First-principles data

cubic perovskite yttrium monoaluminate, external pressure of 5 GPa by PBE => average electron effective mass 0.45 m_0
ordered Ge0.25Si0.75O2 in C2/m, monoclinic, +2% isotropic strain within the (100) plane by r²SCAN => average electron effective mass 0.43 m_0
perovskite potassium tantalum oxide, -1% isotropic strain within the (001) plane by PBE => average electron effective mass 0.40 m_0 [lab value: unstrained KTaO3 (perovskite, Pm-3m): electron mass 0.69 m_e]
AlB2N3 in R32, rhombohedral by rVV10 => average electron effective mass 0.86 m_0
Mg2CaHgO4 in R3m, at 15 GPa by r²SCAN+D3(BJ) => average electron effective mass 0.50 m_0
Pb2P2S7 in C2, +1% uniaxial strain along [001], other dimensions held by mBJ (remark: doubtful) => average electron effective mass 0.76 m_0
InNbO4 (indium orthoniobate) in P-4m2, tetragonal, external pressure of 6 GPa by LDA (remark: doubtful) => average electron effective mass 0.67 m_0
KAsCO in R3m, rhombohedral by LDA => average electron effective mass 0.68 m_0
VLiCs2S4 in Fddd, orthorhombic by PBEsol => average electron effective mass 1.50 m_0
SnSi3Ge4 in P-43m by PBEsol (remark: doubtful: the gap is so narrow that the bands may be inverted) => average electron effective mass 0.08 m_0
SrZrO3 (strontium zirconium oxide) in Amm2, orthorhombic by GLLB-SC => average electron effective mass 0.80 m_0
SiO2 (silicon(IV) oxide) in Ima2, orthorhombic, -0.8% isotropic strain within the (001) plane by WC => average electron effective mass 0.61 m_0 [lab value: SiO2 (amorphous): electron mass 0.5 m_e (film, tunnelling effective mass, thermally grown thin oxide, Fowler-Nordheim tunnelling)]
K2BiAsSnS6 in P3 by r²SCAN => average electron effective mass 0.61 m_0
ordered Cs0.5Rb0.5Ga3 in Cm, monoclinic by revPBE (remark: doubtful) => average electron effective mass 0.80 m_0
ordered YGaAl0.5In0.5N3 in P1, triclinic, +1.6% equibiaxial strain in (001), other strain components zero by r²SCAN => average electron effective mass 0.35 m_0
HfZnCu2Se4 in I-4, tetragonal, -1% [001] uniaxial strain by PBEsol => average electron effective mass 0.53 m_0